DFT results

Within rev-vdW-DF2//r2SCAN+rVV10, the etch step (*O)3Si(CH3) + HF(g) → (*O)3SiF + CH4(g) (HF replacing CH3) on α-cristobalite SiO2(101) with 4.9 Si-CH3 per nm² (in-plane supercell area: 1.63 nm2) (remark: r2SCAN+rVV10 missed its lab check on barriers) is found to have an E_a from the adsorbed state of 1.93 eV, a TS energy relative to separated reactants of 1.50 eV and a reverse reaction barrier with the products still adsorbed of 3.11 eV.
An O atom (bonded to 3 In and 1 Ga at 1.92 to 2.25 Å) in amorphous In-Ga oxide (In:Ga = 2:1) (defect-free, quenched sample 2) was studied in r2SCAN with semicore states (remark: such values missed their lab check; a learned potential made the glass), where its ¹⁷O quadrupole coupling C_Q (eQV_zz/h) equals -3.03 MHz.
The reaction [C2H6N]* + Mo(PhEt)2 → [C2H6N]Mo(PhEt)* + PhEt (Mo(PhEt)2 = bis(ethylbenzene)molybdenum) at a full inhibitor layer of bis(dimethylamino)dimethylsilane (bound by SiMe2(NMe2)2 → SiC4H12N* + C2H6N*; 1.1 per nm²), less one molecule per cell, on clean TiN(100) (1.78 nm² periodic slab model) was studied in r2SCAN+rVV10 (remark: not checked against measurements; a structure isn't fully relaxed), where its reaction energy to the adsorbed products, relative to the separated reactants equals -1.44 eV.
Within r2SCAN+rVV10, the reaction AlMe3 → C3H8Al* + H* (by C-H scission; AlMe3 = trimethylaluminium) on clean Cu(111) (0.88 nm² periodic slab model) is found to have a transition-state Bader charge of the reacting Cu atom of 0.14 e, a transition-state Bader charge of the reacting C atom of -0.76 e and a transition-state Bader charge of the reacting H atom of -0.12 e.